Simulation summary

According to r²SCAN+rVV10, Ag3NbBr2Cl6 (space group C2/m, no. 12) has a quadrupole coupling size (Br) of 154 MHz and a highest NQR line (Br) of 83.2 MHz.
According to DFT-r2SCAN, Zr6CrIn2 (space group P-62m) has a quadrupole coupling size (In) of 323 MHz and a highest NQR line (In) of 53.8 MHz.
At the DFT-r2SCAN level, Hf2NiPd (space group C2/m, no. 12) shows a quadrupole coupling size (Pd) of 135 MHz and a highest NQR line (Pd) of 37.2 MHz.
According to DFT-r2SCAN, Hf2TaAu (space group P4/mmm, no. 123) has a quadrupole coupling size (Ta) of 2179 MHz and a highest NQR line (Ta) of 467 MHz.
At the DFT-r2SCAN level, BaZn2Al3 (space group P6/mmm, no. 191) shows a quadrupole coupling size (Zn) of 13.3 MHz, a highest NQR line (Zn) of 3.99 MHz, a field gradient Vzz (Al) of 0.63 ×10²¹ V/m², a field gradient's asymmetry (Al) of 0.62, a quadrupole coupling size (Al) of 2.22 MHz and a highest NQR line (Al) of 0.624 MHz.
At the r²SCAN+rVV10 level, C17H13NO (space group P-1, no. 2) shows a quadrupole coupling size (N) of 4.64 MHz and a highest NQR line (N) of 3.70 MHz.
At the r²SCAN+rVV10 level, ZrSe2IBr (space group P-1, no. 2) shows a quadrupole coupling size (I) of 473 MHz, a highest NQR line (I) of 133 MHz, a field gradient Vzz (Br) of 15.5 ×10²¹ V/m², a field gradient's asymmetry (Br) of 0.92, a quadrupole coupling size (Br) of 115 MHz and a highest NQR line (Br) of 65.3 MHz.
At the r²SCAN+U level, NiTaO4 (space group I41md, no. 109) shows a quadrupole coupling size (Ta) of 1709 MHz and a highest NQR line (Ta) of 364 MHz.